{"formula": "KTl2SbBr6", "sg": "R3", "xc": "r2SCAN+rVV10", "nearest neighbours (Sb–Br) [Å]": 2.78, "nearest neighbours (K–Br) [Å]": 3.13, "nearest neighbours (Tl–Br) [Å]": 3.30}
{"formula": "Sr2LaSb2", "sg": "P-3m1", "xc": "r2SCAN+rVV10", "mean interband ε2 from 800 to 2500 nm": 4.9}